Calculated properties

formula & space group & functional & E$_{form}$ [eV/atom] & observed \\
\hline
Ba$_{2}$Rh$_{5}$B$_{4}$ (barium rhodium boride) & Fmmm & r²SCAN & -0.54 & - \\
ReO3-type MoO$_{3}$ & Pm-3m & r²SCAN & -1.95 & MoO3 (Pnma): formation enthalpy -712 kJ/mol (298 K) \\
Li-Ni-Al compound LiNi$_{2}$Al$_{4}$ & R-3m & r²SCAN & -0.49 & - \\
PdSeO$_{4}$ & C2/c & r2SCAN+rVV10 & -0.57 & - \\
LiSrGaN2 & P2/m & r2SCAN+rVV10 & -0.76 & - \\
Sr-Tl-Pb compound Sr$_{2}$Tl$_{3}$Pb$_{3}$ & P-6m2 & GGA-PBEsol & -0.34 & - \\
CuTh$_{2}$Te$_{6}$ (copper thorium telluride) & Pm & r2SCAN+rVV10 & -1.01 & - \\
YNiC$_{2}$ (yttrium nickel carbide) & Amm2 & r2SCAN+rVV10 & -0.46 & - \\
Pt-In compound Pt$_{2}$In$_{3}$ & P-3m1 & r2SCAN+rVV10 & -0.59 & - \\
LiZnVS$_{4}$ (lithium zinc vanadium sulfide) & I-4 & r2SCAN+rVV10 & -0.95 & - \\
Na3NbO4 & C2/m & r2SCAN+rVV10 & -2.47 & - \\
Ir2Al2Ge & P-3m1 & r²SCAN & -0.64 & - \\